First-principles data

[PBE+D3(BJ)] In2SbBi (space group P4mm, tetragonal), sheet, 1 layer (remark: doubtful): electronic DOS in a window of about ±0.2 eV centered on the Fermi energy = 0.348 states/eV per atom
[PBE+D3(BJ)] TaMoS4 (space group P-6m2, hexagonal), neutral sulfur-on-molybdenum antisite (S_Mo), 24-atom cell: electronic DOS in a window of about ±0.4 eV centered on the Fermi energy = 0.454 states/eV per atom
[PBE+D3(BJ)] Bi3Te2S (space group P-3m1, trigonal), oxygen incorporated on the sulfur sublattice (O_S), 1 in 6: substitution energy = -0.51 eV
[DFT-PBE] LaYTaNbO8 (space group P2): harmonic average of the effective mass of holes over crystal directions = 2.232 mₑ, mixing energy relative to LaYTa2O8 and LaYNb2O8 in the P2 structure = 1.201 meV atom⁻¹